Computed values

Task: estimate the DFT-r2SCAN result for Pb3Sn2S3Se2 (R3m) (at 0.5 GPa).
Answer: lowest optical phonon frequency at Γ (imaginary shown as negative) -26.62 1/cm

Task: estimate the BEEF-vdW result for AgAlSnS4 (I-4).
Answer: E_f -0.66 eV atom⁻¹

Task: estimate the DFT (LDA) result for MoPt3 (Pm-3m) (in the unit cell of CrPt3).
Answer: calculated E_g 0.00 eV

Q: What does MS-PBEl give for Fe2Ga3 (P-3m1)?
A: The D(E) averaged from about 0.2 eV below to about 0.2 eV above E_F is 0.428 states/eV per atom, the spin polarization near E_F is -36.23 % and the maximum local spin moment is 2.227 μB.

Task: estimate the vdW-DF2 result for CrMo3Ru2 (R-3m) (under biaxial strain of -1.2% in the (11-20) plane).
Answer: average volume per atom 15.8 A^3/atom

Q: What does DFT (LDA) give for HgMg5O6 (P-6m2)?
A: The CBM effective mass is 0.25 m₀.

Q: What does HISS give for Ag2SSeSnTe (Cc)?
A: The calculated E_g is 1.23 eV.

Task: estimate the DFT (LDA) result for FeGa3 (P42/mnm).
Answer: calculated E_g 0.44 eV

Q: What does DFT-r2SCAN give for AlInO3 (R3c)?
A: The average volume per atom is 10.2 A^3/atom.

Task: estimate the DFT-r2SCAN result for Li5Mg (P-62m) (remark: without LO-TO splitting).
Answer: highest Γ-point phonon frequency 325 1/cm

Task: estimate the rVV10 result for AlSnTe3 (P-31m).
Answer: average volume per atom 33.3 A^3/atom

Q: What does DFT-r2SCAN give for TiV4W (F-43m) (+2% biaxial strain in the (001) plane, other dimensions held) (remark: without LO-TO splitting)?
A: The highest Γ-point phonon frequency is 359 1/cm.

Task: estimate the DFT-HSE06 result for Cd5STe4 (I-4) (remark: without LO-TO splitting).
Answer: highest Γ-point phonon frequency 250 1/cm

Task: estimate the DFT-r2SCAN result for BrH2I3Na2 (Fmm2).
Answer: CBM effective mass 0.30 m₀

Task: estimate the DFT-r2SCAN result for B4P3Sb (P3m1) (+0.5% [1-100] uniaxial strain).
Answer: lattice constant a 3.333 Å, lattice parameter c 11.05 Å, mass per unit volume 4.038 g/cm³, average nearest-neighbor distance 1.997 Å, minimum first-shell coordination distance d_min of Sb 2.131 Å and longest Sb bond length in the first coordination shell 2.289 Å

Task: estimate the DFT-HSE06 result for AsMg2Sb3 (C2).
Answer: maximum zone-centre vibrational frequency of the computational cell 266.7 1/cm and E_mix (ref. MgAs2 and MgSb2, both I4122) 6.537 meV atom⁻¹

Task: estimate the PET-OMAD-S (machine-learned potential) result for IrRhCdGa (F-43m).
Answer: bulk modulus B 196 GPa

Task: estimate the rSCAN result for Hf2S (P63/mmc) (under biaxial strain of +1.5% in the (0001) plane).
Answer: average volume per atom 19.7 A^3/atom

Task: estimate the AM05 result for BaCaO2 (P63/mmc).
Answer: average electronic part of the relative permittivity 4.335, long-wavelength index of refraction (isotropic average) 2.082 and linear birefringence (e-ray index minus o-ray index) 0.011

Task: estimate the DFT-r2SCAN result for As2TiZr (P-3m1).
Answer: average volume per atom 19.0 A^3/atom

Task: estimate the DFT-PBEsol result for Au2BaGa2Sn4Sr (Amm2).
Answer: bulk modulus B 61 GPa

Task: estimate the LAK result for Zr4AuCu (I422) (remark: doubtful: it includes the strain energy of another functional's geometry).
Answer: E_f -0.20 eV atom⁻¹

Task: estimate the DFT-HSE06 result for MgO3Sn (Pnma).
Answer: calculated E_g 4.05 eV
In experiments on MgO3Sn (phase not stated), the optical gap is 3.38 eV (film, direct allowed, spray-deposited from 1:1 Mg:Sn solution, annealed at 500 C, Tauc plot).

Task: estimate the DFT-PBEsol result for HfPtZn (Cmcm) (remark: without LO-TO splitting).
Answer: highest Γ-point phonon frequency 223 1/cm